Formula  Symmetry  Case  Theory  Cell volume per atom [A^3/atom]
YKO₂  P6₃/mmc, hexagonal  -  GGA-PBEsol  16
SnPb₂Br₆  R3̄m, rhombohedral  external pressure of 4 GPa  DFT-LDA  28